DFT results

Compound & Case & Method & Remark & IR intensity per cell from the dynamic dipole normal to the surface [km/mol] \\
\hline
Si(111), with one H on each top Si atom & band of the wag of CH2 bonded to C and N (3 modes per cell) at the reacting site after the step Si-H* + Hf(NEtMe)4 → Si-Hf(NEtMe)3* + HNEtMe, 1.2 nm² cell & r2SCAN+rVV10 & not checked against measurements; this method's intensities are noisy on Si and Ge, and weak ones by twofold or more; the product may have lower forms & 2.9 \\
H-covered 3C-SiC(001)-2×1 & band of the bend of SiH bonded to two C and Si (the higher in wavenumber of 2 such; one mode per cell) at the reacting site after the step CH3(g) + H* → CH4(g) (at a surface Si atom), 1.5 nm² cell & PBEsol & not checked against measurements; the product may have lower forms; less sure, as it couples to atoms that were held & 0.0 \\
Si0.5Ge0.5(100)-(2×1), with one H on each dimer atom & band of the antisymmetric C-H stretch of CH3 bonded to Si (6 modes per cell) at the reacting site after the step Si-H* + SiMe3(NMe2) → Si-SiMe3* + HNMe2, 1.2 nm² cell & rev-vdW-DF2 & not checked against measurements; one random arrangement of the alloy; the product may have lower forms & 16 \\
pristine Cu(111) slab & band of the bend of CH bonded to two C (mixed with the C-C stretch of CH bonded to two C; bend of CH bonded to two C and Cu; the 4th highest in wavenumber of 8 such; one mode per cell) at the reacting site after the step aniline → NHPh* + H* (aniline dissociates at a bond to H), 0.9 nm² cell & r2SCAN+rVV10 & not checked against measurements; the product may have lower forms & 0.1 \\